Computed values

a thermal average over PBEsol's bands (fitted to HSE06's, with spin-orbit coupling) gives InGeS (P-3m1, no. 164) (carriers: holes) a hole conductivity effective mass (HSE06 bands) of 0.257 m_e.

a thermal average over PBEsol's bands (fitted to HSE06's, with spin-orbit coupling) predicts that Cd2GeSiP4 (I-4, no. 82) (carriers: holes) has a hole conductivity effective mass (HSE06 bands) of 0.462 m_e.